First-principles data

ScAuO$_3$ (Cmmm, no. 65), zinc substitutional on gold (site 2 of 2), 1 in 6 | r²SCAN | unit-cell parameter a: 8.032 Å | lattice constant b: 10.03 Å | lattice constant c: 3.149 Å | mean dopant–neighbour distance over the 4 closest atoms: 1.899 Å | change in average atomic volume: -1.402 %
Mg$_4$Pt$_2$PdAg (R-3m, no. 166) | r²SCAN | unit-cell parameter a: 4.494 Å | lattice constant c: 22.05 Å | crystal density: 9.063 g/cm^3 | mean distance to the closest neighbouring atom: 2.722 Å | shortest interatomic distance: 2.705 Å
CaAlSiO4F (C2/c), Sb substituting for Si, 1 in 4 | HSE | unit-cell parameter a: 6.631 Å | lattice constant b: 8.570 Å | lattice constant c: 7.195 Å | mean dopant–neighbour distance over the 4 closest atoms: 1.955 Å | change in average atomic volume: 5.561 %
KLaO2 (P63/mmc), Au substituting for K, 1 in 8 | r²SCAN | unit-cell parameter a: 3.720 Å | lattice constant c: 12.63 Å | mean dopant–neighbour distance over the 6 closest atoms: 2.848 Å | change in average atomic volume: 0.915 %
ceria (CeO2) (Fm-3m), Ge substituting for O, 3.12% Ge | GGA-PBEsol | unit-cell parameter a: 5.485 Å | mean dopant–neighbour distance over the 4 closest atoms: 2.066 Å | change in average atomic volume: 4.813 %
AgZn2AlO4 (I-42m) | r²SCAN | unit-cell parameter a: 4.817 Å | lattice constant c: 8.353 Å
HfZrAg (P4/mmm, no. 123) | r²SCAN | unit-cell parameter a: 3.235 Å | lattice constant c: 11.97 Å | crystal density: 10.01 g/cm^3 | mean distance to the closest neighbouring atom: 3.012 Å | shortest interatomic distance: 2.993 Å
CuGe$_2$P$_3$ (Imm2, no. 44) | r²SCAN | unit-cell parameter a: 3.784 Å | lattice constant b: 11.31 Å | lattice constant c: 5.366 Å
Pd3Cu (Pm-3m), Ni substituting for Cu, 1 in 8 | r²SCAN | unit-cell parameter a: 3.834 Å | mean dopant–neighbour distance over the 12 closest atoms: 2.702 Å | change in average atomic volume: -0.275 %
Ba$_2$MgAu (R3m, no. 160), lead substitutional on magnesium, 1 in 7 | r²SCAN | unit-cell parameter a: 4.846 Å | lattice constant c: 25.69 Å | mean dopant–neighbour distance over the 3 closest atoms: 3.001 Å | change in average atomic volume: 1.655 %
Pd5Ag2Cu2Sn3 (Imm2) | r²SCAN | unit-cell parameter a: 3.990 Å | lattice constant b: 11.95 Å | lattice constant c: 8.205 Å | crystal density: 10.45 g/cm^3 | mean distance to the closest neighbouring atom: 2.731 Å | mean Cu–neighbor distance (12 nearest neighbors): 2.851 Å
Hf2TiNbN4 (I-4m2) | r²SCAN | unit-cell parameter a: 4.442 Å | lattice constant c: 8.860 Å
Ga7P4As3 (Cm), Hg substituting for Ga (site 7 of 7), 1 in 14 | r²SCAN | unit-cell parameter a: 17.26 Å | lattice constant b: 3.909 Å | lattice constant c: 9.669 Å | mean dopant–neighbour distance over the 4 closest atoms: 2.534 Å | change in average atomic volume: 1.391 %
ZrBr$_2$I$_2$ (P-1, no. 2), tantalum substitutional on zirconium, 1 in 6 | r2SCAN+D3(BJ) | unit-cell parameter a: 7.004 Å | lattice constant b: 7.674 Å | lattice constant c: 7.675 Å | mean dopant–neighbour distance over the 2 closest atoms: 2.440 Å | change in average atomic volume: -0.934 %
Mg$_5$PdIn (P4/mmm, no. 123), silver substitutional on indium, 1 in 4 | r²SCAN | unit-cell parameter a: 4.558 Å | lattice constant c: 7.030 Å | mean dopant–neighbour distance over the 12 closest atoms: 3.074 Å | change in average atomic volume: -1.207 %
RhSbS$_3$, two-dimensional crystal | r²SCAN | unit-cell parameter a: 3.647 Å | lattice constant b: 6.359 Å | vertical height h between the lowest and highest atoms: 6.115 Å